Compound & Symmetry & Functional & Result \\
\hline
LiNbO3-type LiOsO$_3$ & R3c & r²SCAN & electron mass (in the ab plane) 0.62 m_e; electron mass (along c) 0.49 m_e \\
La3EuHf4O14 & R-3m & r²SCAN & electron mass (in the ab plane) 11 m_e \\
C$_8$H$_{14}$N$_2$O$_9$Sr & C2/c & r2SCAN+rVV10 & electron mass (along c) 5.0 m_e; electron mass (along b) 18 m_e \\
Tl$_2$Au$_2$P$_2$Se$_6$ & C2/m & r2SCAN+rVV10 & electron mass (along b) 0.19 m_e; electron mass (at 14° from the normal to the bc plane) 0.33 m_e; electron mass (at 14° from c) 0.52 m_e \\
BaFe(SeO$_4$)$_2$ & P-1 & r2SCAN+U & electron mass (at 16° from a) 0.50 m_e; electron mass (at 14° from b) 0.51 m_e; electron mass (normal to the ab plane) 0.62 m_e \\
Rb$_2$Ba$_2$NpO$_6$ & C2/m & r²SCAN & electron mass (at 5° from the normal to the bc plane) 11 m_e; electron mass (at 5° from c) 16 m_e; electron mass (along b) 18 m_e \\
BaLa2Se4 & Pnma & r2SCAN+rVV10 & electron mass (along b) 0.57 m_e; electron mass (along c) 0.62 m_e; electron mass (along a) 0.81 m_e \\
Cs$_2$LiPaSe$_4$ & P2/m & r2SCAN+rVV10 & electron mass (along b) 3.2 m_e; electron mass (along [101]) 20 m_e \\
C$_4$H$_7$NO$_6$P$_2$S$_2$ & P-1 & r2SCAN+rVV10 & electron mass (at 24° from the normal to the bc plane) 3.2 m_e; electron mass (at 13° from [011]) 5.3 m_e; electron mass (at 26° from the normal to the ac plane) 16 m_e \\
RhAsP & P2$_1$ & r²SCAN & electron mass (at 6° from the normal to the bc plane) 1.0 m_e; electron mass (at 6° from c) 2.3 m_e; electron mass (along b) 2.4 m_e \\
CuAlSiSe4 & I-4 & r²SCAN & electron mass (in the ab plane) 1.3 m_e; electron mass (along c) 0.60 m_e \\
Li4IBrCl2 & Pmn21 & r2SCAN+rVV10 & electron mass (along c) 0.43 m_e; electron mass (along b) 0.44 m_e; electron mass (along a) 0.49 m_e \\
CsRb$_2$BO$_3$ & Pmmn & r²SCAN & electron mass (along b) 0.43 m_e; electron mass (along c) 0.48 m_e; electron mass (along a) 0.50 m_e \\
Cs$_4$K$_2$BiAs & P-6m2 & r2SCAN+rVV10 & electron mass (in the ab plane) 0.19 m_e; electron mass (along c) 0.18 m_e \\
CsMn(CO$_3$)$_2$ & P-1 & r2SCAN+U & electron mass (at 2° from a) 5.7 m_e; electron mass (at 25° from [01−1]) 36 m_e \\
Ba2LaFe3O8 & P4/mmm & r2SCAN+U & electron mass (in the ab plane) 1.7 m_e; electron mass (along c) 25 m_e \\
RbBe$_2$F$_5$ & C2 & r²SCAN & electron mass (along c) 0.57 m_e; electron mass (normal to the bc plane) 0.60 m_e; electron mass (along b) 0.60 m_e \\
Li3Sm2YTe6 & C2/m & r2SCAN+rVV10 & electron mass (along a) 0.36 m_e; electron mass (along b) 0.37 m_e; electron mass (normal to the ab plane) 0.46 m_e \\
Rb$_3$NbPo$_2$Se$_2$ & Fmm2 & r2SCAN+rVV10 & electron mass (along b) 0.66 m_e; electron mass (along a) 1.3 m_e; electron mass (along c) 1.9 m_e \\
C14H12F2MgO6 & P21/c & r2SCAN+rVV10 & electron mass (along b) 5.4 m_e; electron mass (at 22° from c) 8.1 m_e; electron mass (at 6° from [101]) 17 m_e \\
PbBiO(AsO$_4$) & C2/m & r²SCAN & electron mass (at 12° from a) 0.29 m_e; electron mass (along b) 0.41 m_e; electron mass (at 12° from the normal to the ab plane) 2.1 m_e \\
Li$_4$Y$_3$SbS$_8$ & R-3m & r²SCAN & electron mass (in the ab plane) 0.60 m_e; electron mass (along c) 0.69 m_e \\
Tl$_3$V$_2$Cl$_7$ & Cmmm & r2SCAN+U+rVV10 & electron mass (along a) 0.46 m_e; electron mass (along c) 0.59 m_e; electron mass (along b) 1.7 m_e \\
Rb$_2$C$_3$O$_3$N$_3$H & Cmcm & r²SCAN & electron mass (along b) 1.3 m_e; electron mass (along c) 6.0 m_e \\
VS & Cmcm & r²SCAN & electron mass (along c) 0.63 m_e; electron mass (along a) 6.4 m_e; electron mass (along b) 7.3 m_e \\
MnGaNbO$_6$ & P4$_2$nm & r2SCAN+U & electron mass (in the ab plane) 0.84 m_e; electron mass (along c) 1.7 m_e \\
RbIrF$_6$ & P-1 & r²SCAN & electron mass (along a) 27 m_e \\
Na2TbWO4(PO4) & Ibca & r²SCAN & electron mass (along a) 1.7 m_e; electron mass (along b) 4.2 m_e; electron mass (along c) 14 m_e \\
Y$_2$NiRhO$_6$ & C2/m & r2SCAN+U & electron mass (along b) 2.6 m_e; electron mass (at 2° from c) 2.7 m_e; electron mass (at 2° from the normal to the bc plane) 5.9 m_e \\
TlOs(SO$_4$)$_2$ & C2/m & r²SCAN & electron mass (at 11° from c) 31 m_e; electron mass (along b) 35 m_e \\
Zn$_4$MnSe$_4$S & Imm2 & r²SCAN & electron mass (along a) 0.18 m_e; electron mass (along b) 0.21 m_e; electron mass (along c) 0.21 m_e \\
FrAg(NO3)2 & C2/m & r²SCAN & electron mass (along c) 2.1 m_e; electron mass (along b) 3.8 m_e \\